First-principles data

With HSE06 on r²SCAN+rVV10 geometries, we obtain for TiO₂ (anatase, 8 f.u.) with Ti partially replaced by 1 Pb and 2 Ta (lowest arrangement found, stress-free) (remark: the same calculation in r2SCAN+rVV10 missed its lab check; these methods wrongly put other TiO2 phases below rutile) a total-energy difference (this phase minus rutile) of -170.3 meV per formula unit.
With r²SCAN+rVV10, we obtain for TiO₂ (anatase, 8 f.u.) with Ti partially replaced by 2 In and 2 Sb (lowest arrangement found, stress-free) (remark: this method missed its lab check; these methods wrongly put other TiO2 phases below rutile) a total-energy difference (this phase minus rutile) of 137.7 meV per formula unit.
Calculations on anatase-type TiO₂ doped with 1 Ti-site Ca and 2 O-site F per 16 formula units (lowest arrangement found, stress-free) with r²SCAN+rVV10 (remark: this method missed its lab check; the rutile cell can't hold a distortion that may lower it; these methods wrongly put other TiO2 phases below rutile) yield a total-energy difference (this phase minus rutile) of -18.3 meV per formula unit.
With DFT (LDA), we obtain for defective TiO₂ (structure type α-PbO₂) with 1 O missing and 2 Ti substituted by Gd in 12 f.u. (lowest arrangement found, stress-free) (remark: the same calculation in r2SCAN+rVV10 missed its lab check; the rutile cell is partly reconstructed; the rutile cell can't hold a distortion that may lower it; the α-PbO2-type cell is partly reconstructed; these methods wrongly put other TiO2 phases below rutile; the α-PbO2-type cell's phonons weren't tested) a total-energy difference (this phase minus rutile) of -94.2 meV per formula unit.